Computed values

[r²SCAN] orthorhombic Ir2Y7Se2 in No. 44: electronic density of states at the Fermi level N(EF) = 0.54 per eV per atom
[r²SCAN] monoclinic Zn22Fe3 in No. 12: electronic density of states at the Fermi level N(EF) = 0.26 per eV per atom
[r²SCAN] rhombohedral Y3Ce5N8 in No. 166: electronic density of states at the Fermi level N(EF) = 0.74 per eV per atom
[r²SCAN] orthorhombic Sn4Cu4Ce3 in No. 71: electronic density of states at the Fermi level N(EF) = 0.37 per eV per atom